Simulation summary

r²SCAN+rVV10 run on monoclinic InFeI₃ (C2/m, #12) (remark: doubtful: the result may have an error that comes from the set-up or the analysis) finished: mean Fe-site bond distance (CN = 4) = 2.576 Å